formula; case; functional; remark; activation energy along the proposed path, from the adsorbed reactant [eV]
the reaction MoCl5* → MoCl4* + Cl* on Mo(110) precovered with 10.7 Si per nm²; 1.12 nm² cell; rev-vdW-DF2; "this method missed its lab check on clean surfaces' barriers; an adsorbed state may be short-lived; it may split as it lands; no saddle, as the path falls straight to the products"; 0.03